Task: estimate the r²SCAN+rVV10 result for C24H24N2O2 in P-1, No. 2.
Answer: energy separation between the two highest valence bands 0.79 eV

Task: estimate the r2SCAN result for Mg18Al11 in Cm.
Answer: C11 101 GPa, C12 26.9 GPa, C13 29.2 GPa, C22 85.5 GPa, C23 46.4 GPa and C33 82.6 GPa

Q: What does r2SCAN give for intermetallic NiCuZn4 in C2/m, No. 12?
A: The absolute value of eQV_zz/h at the copper nucleus is 7.61 MHz and the highest Cu NQR frequency is 3.81 MHz.

Task: estimate the r2SCAN result for Co5Ga3Ge2 in Cmcm.
Answer: average partial charge on cobalt by Bader partitioning -0.18 e, average partial charge on gallium by Bader partitioning 0.31 e and average partial charge on germanium by Bader partitioning -0.02 e

Task: estimate the r²SCAN+U result for lead indium neptunium bromide (PbInNpBr6) in P-31c, No. 163.
Answer: formation energy -1.37 eV per atom

Q: What does r²SCAN+U give for copper zinc tungsten oxide (CuZn3W4O16) in P2, No. 3?
A: The average Bader volume of Cu is 8.9 Å^3, the average Bader volume of Zn is 8.7 Å^3, the average Bader volume of W is 8.8 Å^3 and the average Bader volume of O is 12.1 Å^3.

Q: What does r2SCAN give for intermetallic Ca4Pd3Ag2 in C2/m, No. 12?
A: The Pd 4d PDOS per atom integrated over occupied states is 9.7, the band center ε_4d − E_F of occupied Pd states is -2.70 eV, the Ag 4d PDOS per atom integrated over occupied states is 9.9 and the band center ε_4d − E_F of occupied Ag states is -5.00 eV.

Task: estimate the r²SCAN+rVV10 result for potassium protactinium oxide (K8PaO6) in R-3, No. 148.
Answer: real part of the relative permittivity at 633 nm 2.8 and ε″(633 nm) 0.32

Task: estimate the r²SCAN+rVV10 result for C12H12BN8O4PbRe in P-1, No. 2.
Answer: average partial charge on lead by Bader partitioning 1.40 e, average partial charge on rhenium by Bader partitioning 2.90 e, average partial charge on boron by Bader partitioning 2.32 e, average partial charge on carbon by Bader partitioning 0.61 e, average partial charge on oxygen by Bader partitioning -0.95 e and average partial charge on nitrogen by Bader partitioning -1.44 e

Q: What does r²SCAN+rVV10 give for C12H22CoN4O6 in P-1, No. 2?
A: The density-of-states mass of conduction electrons is 17 m_0, the conduction band effective density of states N_c at 300 K is 1.7e+21 cm^-3, the energy separation to the next conduction band of the same spin is 1.45 eV, the energy offset to the CBM of the other spin channel is 1.68 eV, the hole mass is 47 m_0 and the hole DOS mass m_dh is 10 m_0.

Task: estimate the r²SCAN+rVV10 result for orthorhombic rhodium hexafluoride.
Answer: hole mass parallel to the c-axis 25 m_0, hole effective mass along b 27 m_0 and hole effective mass along a 34 m_0

Task: estimate the r²SCAN+rVV10 result for cerium tetrabromide in P2/c, No. 13.
Answer: electric field gradient (EFG) V_zz at cerium nuclei -5.99 ×10²¹ V/m² and (V_xx − V_yy)/V_zz at the Ce site 0.84

Q: What does r2SCAN give for intermetallic PdPt4Cu in P4/mmm, No. 123?
A: The computed E_g^SOC is 0.00 eV.

Task: estimate the HSE06 result for YMn3B4O12 in R3, No. 146.
Answer: computed VBM–CBM gap 2.49 eV

Task: estimate the r2SCAN result for ZnCu2SiTe3S in Cm, No. 8.
Answer: C46 -1.2 GPa

Task: estimate the r2SCAN result for Zn6P5 in R-3c.
Answer: real part of the relative permittivity at 633 nm 12 and ε″(633 nm) 1.6